Calculated properties

| formula | space group | method | result |
|---|---|---|---|
| CaAl3(BO3)4 | R32 | r²SCAN | magnetization 0.064 T |
| Sc6In3Ga | P21/m | r²SCAN | magnetization 0.14 T; electron spin polarisation at ε_F 27 % |